crystal, system, method, remark, result
silicon vacancy close to the interface between a SiO₂ overlayer and 4H-SiC(1-100), "4H-SiC side of interface 2, 0.2 Å deep, C_3O_1 site", hybrid DFT (HSE06), one site in one model; a broken-symmetry spin state; this method missed its lab check, "isotropic hyperfine constant a_iso for C-13 on the atom carrying the most spin, charge state -1 124.0 MHz"
C on O's site with added H near the interface of amorphous Al2O3 on bixbyite In2O3(001), 2.5 Å into the bixbyite In2O3 from interface 1, hybrid DFT (HSE06), one site in one model; this method missed its lab check, "isotropic hyperfine constant a_iso for C-13 on the atom carrying the most spin, charge state +2 85.6 MHz"
C on O's site with added H near the interface of amorphous Al2O3 on β-Ga2O3(-201), distance into β-Ga₂O₃ from interface 1: 3.4 Å, hybrid DFT (HSE06), one site in one model; this method missed its lab check, "isotropic hyperfine constant a_iso for C-13 on the atom carrying the most spin, charge state 0 41.6 MHz"